Calculated properties

Formula; Space group; Case; Theory; Remark; Specific surface energy [J m⁻²]
Pd3Au2AgSn6; C2/m; (100) surface plane, 6.6 Å film; HISS; doubtful: it includes the strain energy of another functional's geometry; 0.95
MgVN2; R-3m; (10-10) surface plane, 6.7 Å film; r2SCAN; -; 2.49
Fe2Ge; I4/mmm; (001) surface plane, 11.6 Å film; r2SCAN; -; 2.60
InGa2P2Sb; Cm; (010) surface plane, 6.2 Å film; r2SCAN+D4+SOC; doubtful: it includes the strain energy of another functional's geometry; 0.81
In3Ga2P5; I-4m2; (100) surface plane, 4.0 Å film; LDA; doubtful: it includes the strain energy of another functional's geometry; 0.69
La4HfAs5; I4; (100) surface, 9.4 Å film; r2SCAN; -; 0.93
Mo2Si3Ge; Amm2; (010) surface plane, 9.1 Å film; r2SCAN; -; 2.13
LiVTiSe4; Cm; (010) surface plane, 6.9 Å film; r2SCAN; doubtful: it includes the strain energy of another functional's geometry; 0.48
RhCo3Ni2Al6; C2/m; (001) surface plane, 12.2 Å film; HSE06; doubtful: it includes the strain energy of another functional's geometry; 2.03
RbTlI2; R-3m; (10-10) surface plane, 4.3 Å film; optB88-vdW; doubtful: it includes the strain energy of another functional's geometry; 0.28
Ir5CuAl4; P4/mmm; (110) surface plane, 4.2 Å film; PBEsol; -; 2.44
Co2Pd3Ni4; C2/m; (001) surface plane, 11.0 Å film; SevenNet-0 (machine-learned potential); -; 1.64
Y2Mo2Ge2C; C2/m; (100) surface, 9.2 Å film; r2SCAN; -; 2.36
MoRu2Al; P4/mmm; (110) surface plane, 6.3 Å film; r2SCAN+SOC; doubtful: it includes the strain energy of another functional's geometry; 2.65
Ti2Ni2Sn; P42/mnm; (100) surface plane, 13.5 Å film; LDA; doubtful: it includes the strain energy of another functional's geometry; 2.24
RbAgO2; C2/c; (100) surface plane, 16.3 Å film; r2SCAN; -; 0.48
YZrZn2; Fm-3m; (110) surface, 4.8 Å film; r2SCAN; -; 1.19
Ag2CuIn4; C2/m; (001) surface plane, 10.5 Å film; MACE-MPA-0 (machine-learned potential); -; 0.55
Sc2RhPd; P4/mmm; (110) surface plane, 11.3 Å film; WC; doubtful: it includes the strain energy of another functional's geometry; 1.49
hexagonal Ti3Sn; -; (0001) surface plane, 7.0 Å film; PBEsol; -; 1.83
Mn2Au3Al; P4mm; (110) surface, 9.5 Å film; optB88-vdW; doubtful: it includes the strain energy of another functional's geometry; 1.17
Fe2Co2Ni; I4mm; (100) surface plane, 6.1 Å film; HSEsol; doubtful: it includes the strain energy of another functional's geometry; 2.40
TiNbCAs; P-6m2; (11-20) surface plane, 8.1 Å film; PBEsol; -; 2.50
LaYAgAl; P4mm; (110) surface plane, 5.0 Å film; r2SCAN; -; 0.98